With HSE06 (partly with r2SCAN force constants) + T-matrix and Boltzmann transport, we obtain for Cr substituting for Zn in zinc indium gallium oxide (ZnInGaO4) (R3m) (ordered approximant, q = +2 defect with 2 unpaired e⁻, 1E20 defects/cc, free-carrier scattering not included) (remark: the same calculation in r2SCAN missed its lab check on dopants that give free carriers; the defect's scattering is probably a little low; leaves out scattering by the defect's spin or reorientation; the real, disordered material conducts heat much less well) a lattice thermal conductivity perpendicular to the c axis at 300 K of 23.5 W/(m K) and a c-axis lattice thermal conductivity κL at 300 K of 16.7 W/(m K).
With DFT (r2SCAN), we obtain for a free-standing (100) slab, 0.72 nm thick, of NiAl intermetallic (Pm-3m) (thickness 5 atomic layers, two Al-terminated surfaces, plus an ordered top-side H adlayer, areal density 6.1 at./nm²) an adsorption height of H relative to the highest film atom of 1.60 Å and a shortest H–Al adsorbate–substrate distance of 1.60 Å.
With rev-vdW-DF2 on r2SCAN+rVV10 geometries, we obtain for the reaction Si-N + H2O → Si-OH + H-N of one molecule with one Si-N bond in a-SiCN:H with 39 at.% H (modeled as Si36N22C28H54) (attack on Si bonded to 4 N, cleaving one typical 1.72 Å bond to N that links 3 Si, at 120° and 127° to that bond) (remark: the same calculation in r2SCAN+rVV10 missed its lab check on reaction energies; the glass is a bond-switching model; other bonds change too; the attacked bond doesn't fully break) a ΔrE relative to the infinitely separated molecule and glass, negative if exoergic of 0.93 eV.
Calculations on a Ga atom (bonded to 4 O; 3.45 Å from the defect) at an O vacancy holding two H (charge +2; as one H on metal and a hydroxyl; the missing O was bonded to 2 In and 2 Zn; nearest metals Zn at 1.8 Å, In at 2.1 Å, In at 2.4 Å, Zn at 3.0 Å and Ga at 3.4 Å) in a-In–Ga–Zn–O with cation ratio In:Ga:Zn = 1:1:2 with DFT (r2SCAN) (remark: such values missed their lab check; a learned potential made the glass) yield a C_Q(⁷¹Ga) of 15.6 MHz and an asymmetry ηQ of the quadrupole coupling tensor of 0.60.
With RPBE ΔSCF on r2SCAN+rVV10 geometries, we obtain for an S atom (bonded to H and C, and to Ti of the surface) of intact adsorbed BuSH on clean C54 TiSi2(001) surface (0.64 nm⁻² coverage) (remark: not checked against measurements; the thin slab distorts; the surface is metastable, as it has a lower form) a core-level S 2p3/2 binding-energy shift (relative to S bonded to H and C in gaseous BuSH, after adding the adsorbate-free surface's work function) of -1.46 eV.
With harmonic transition-state theory on r2SCAN+rVV10//rev-vdW-DF2, we obtain for the reaction O2* → 2 O* on Ru(0001) precovered with 2.9 tmm per nm² (1.02 nm² cell, tmm: trimethylenemethane) (remark: the same calculation in rev-vdW-DF2 missed its lab check on clean surfaces' barriers; any barrier to entering the layer is left out; no saddle, as the path falls straight to the products) a base-10 logarithm of the reaction probability per incident gas molecule at 300 °C, if not blocked by the layer of 0.0.
With ωB97X-D3(BJ), we obtain for gaseous PtF2 (name: platinum difluoride) a harmonic vibrational frequency of mode 1 of 4 (ascending order) of 159 cm⁻¹, a harmonic vibrational frequency of mode 2 of 4 (ascending order) of 161 cm⁻¹, a harmonic vibrational frequency of mode 3 of 4 (ascending order) of 668 cm⁻¹ and a harmonic vibrational frequency of mode 4 of 4 (ascending order) of 727 cm⁻¹.
With DFT (r2SCAN), we obtain for magnesium- and zirconium-codoped wurtzite AlN, with 8.33% and 8.33% of cation sites occupied, respectively ((0001) monodomain film, in-plane biaxial strain -3%, a single quasi-random Al40Mg4Zr4N48 configuration) (remark: not checked against measurements) an e33 of 1.25 C/m2, an e31 of -0.81 C/m2, an e15 of -0.56 C/m2 and a piezoelectric modulus e31,f of a laterally clamped film of -1.20 C/m2.
Calculations on a substrate-free HfO2 film 6 cation layers thick, cut parallel to the (101) plane of the tetragonal P42/nmc crystal (indexed on a 3.6 × 3.6 × 5.2 Å cell, 1×2 cell, bare, doped with 1 Si for Hf per 89 Å² cell, dopants in the second cation layer) with r2SCAN on r2SCAN+rVV10 geometries (remark: the same calculation in r2SCAN+rVV10 missed its lab check) yield an energy of segregation from the middle of the slab (negative if exothermic) of -0.258 eV per Si.
Calculations on rutile TiO2 with 2 Ga for Ti and 1 O vacancy in 8 formula units (lowest arrangement found, (101) film clamped to the lattice of MoO2, space group P1, the ideal rutile cell's axes) with DFT (LDA) (remark: not checked against measurements; for one orientation of the dopants; undoped rutile TiO2 comes out much too soft; includes local shifts around the defects) yield an average Ti polar off-centering along a of 0.077 Å, an average polar displacement of Ti along b of 0.042 Å, an average Ti polar off-centering along c of 0.086 Å and a P_ionic from formal oxidation states of 13.8 μC/cm².
With DFT (PBEsol), we obtain for W substituting for Al in cubic AlP (net charge: +1, number of unpaired electrons: 2) a W–P distance to the 4 nearest P neighbors of 2.35 Å and a harmonic tungsten–phosphorus stretch constant for the 4 closest phosphorus atoms of 11.1 eV/Å².
With r2SCAN+rVV10, we obtain for the band of the N-H stretch of weakly hydrogen-bonded NH bonded to two Si (one mode per cell) at the reacting site before the step N-HfCl3* + NH3 → N-HfCl2(NH2)* + HCl (earlier: HfCl4 binds at N-H and loses Cl as HCl) on β-Si3N4(0001) with 6.0 NH2 and 6.0 NH per nm² (1.5 nm² cell) a d_avg of the bonds involved in the stretching mode of 1.023 Å, a Cartesian spring constant between the bonded atoms along the internuclear axis of 37.6 eV/Å² and a H-bond contact distance between H and N of 2.26 Å.
With RPBE//rev-vdW-DF2, we obtain for the reaction MoCl4(gas) + 12 SiHCl3(gas) ⟶ MoSi2(solid) + 10 SiCl4(gas) + 6 H2(gas) (remark: this method missed its lab check, putting depositions too far uphill) an electronic energy of reaction of -2.52 eV, a free energy change of the reaction at 200 °C, 1 bar of each gas of -3.10 eV, a free energy change of the reaction at 300 °C, 1 bar of each gas of -3.18 eV and a free energy change of the reaction at 400 °C, 1 bar of each gas of -3.26 eV.
Calculations on SiHCl_ad → SiH_ad + Cl_ad on δ-Ni2Si (100) (Ni-terminated, axes b < a < c) with harmonic transition-state theory on rev-vdW-DF2 (remark: this method missed its lab check on barriers) yield a log₁₀ of the forward rate constant kf (s⁻¹) at 200 °C of 10.0, a log₁₀ of the forward rate constant kf (s⁻¹) at 300 °C of 10.4, a log₁₀ of the forward rate constant kf (s⁻¹) at 400 °C of 10.8 and a base-10 logarithm of the per-site reverse rate constant in s⁻¹ at 300 °C and unit coverages of 10.2.
With scalar-relativistic r2SCAN, we obtain for an isolated pair of neutral Ge and Bi atoms (lowest electronic state found, positive if the Bi end is positive) a dipole moment at a separation of 1.4 Å of 0.46 D, a dipole moment at a separation of 1.5 Å of 0.44 D, a dipole moment at a separation of 1.6 Å of 0.41 D, a dipole moment at a separation of 1.8 Å of 0.36 D, a dipole moment at a separation of 2 Å of 0.30 D and a dipole moment at a separation of 2.2 Å of 0.20 D.
Calculations on the reaction [C5H4N]* + MoO2Cl2 → Cl* + [C5H4N]MoO2Cl* at a full inhibitor layer of pyridine (bound by pyridine → C5H4N* + ½ H2; 4.5 per nm²), less one molecule per cell, on bare TiN(100) (1.78 nm² cell) with r2SCAN+rVV10 (remark: not checked against measurements; in the adsorbed product the ligand only bridges to the surface) yield an energy of the adsorbed products relative to the separated reactants of -1.12 eV.